Calculated properties

compound & case & theory & remark & result \\
\hline
the reaction SiHBr* → SiBr* + H* on Mo/Si-terminated tetragonal MoSi2(110) & - & RPBE//rev-vdW-DF2 & only an estimate, as no saddle converged & barrier height from the adsorbed reactant to the transition state 0.69 eV \\
argutite (germania) & interstitial helium, most stable configuration on the diffusion path & r2SCAN & not checked against measurements & relaxation volume of the defect with charge 0 3.9 Å^3 \\